Calculated properties

Ta₂S in Pbcm, orthorhombic, (101) face, outermost layer S (out of TaS₂), subsurface Ta, Ta, a half layer of Ta₂S₂, Ta, TaS₂, Ta, Ta, TaS (out of TaS₂) and Ta; r²SCAN; perpendicular relaxation of the outermost sulfur atoms away from the slab's central plane: 0.07 angstrom
rutile NiF2 in P42/mnm, (110) surface, ending in F over Ni2F2; r²SCAN+U; perpendicular relaxation of the outermost fluorine atoms away from the slab's central plane: -0.03 angstrom
C15 ZrMo2 in Fd-3m, (100) surface, ending in half a plane of Mo over Zr; r²SCAN; perpendicular relaxation of the outermost molybdenum atoms away from the slab's central plane: -0.22 angstrom
SrAg₂SnSe₂S₂ in C2, monoclinic, (101̄) face, outermost layer SeS, subsurface Ag; r²SCAN+rVV10; perpendicular relaxation of the outermost sulfur atoms away from the slab's central plane: 0.03 angstrom; perpendicular relaxation of the outermost selenium atoms away from the slab's central plane: 0.10 angstrom
NaNdS2 in R-3m, (0001) surface, ending in half a plane of Na over S; r²SCAN; perpendicular relaxation of the outermost sodium atoms away from the slab's central plane: -0.44 angstrom
RhIn2 in P4/mmm, (110) surface, ending in half a plane of In over Rh; r²SCAN; perpendicular relaxation of the outermost indium atoms away from the slab's central plane: 0.36 angstrom
La₃VO₅(OH)₃ in P2₁/m, monoclinic, (121̄) face, outermost layer H (out of VOH), subsurface O, H, O₂H, O, VO (out of VOH) and La; r²SCAN+U; perpendicular relaxation of the outermost hydrogen atoms away from the slab's central plane: -0.21 angstrom
Sm₂(CN₂)₃ in C2/m, monoclinic, (010) face, outermost layer Sm2(CN2)3, subsurface Sm2(CN2)3; r²SCAN; perpendicular relaxation of the outermost samarium atoms away from the slab's central plane: -0.17 angstrom